Within PET-MAD-S 1.6+D3(BJ) (machine-learned potential), Ca2AuO2I (R-3m) (+1.5% biaxial strain in the (10-10) plane) is found to have a strain-induced change in total energy of 3.084 meV per atom and an average in-plane normal stress (+ tensile, − compressive) of 1.543 GPa.
Within PET-OMAD-S (machine-learned potential), tetragonal YTi<sub>2</sub>S<sub>4</sub>I (P4/mmm, tetragonal) (ε<sub>biax</sub> = -2% in the (001) plane) is found to have a strain-induced change in total energy of 13.53 meV per atom and an average in-plane normal stress (+ tensile, − compressive) of -4.576 GPa.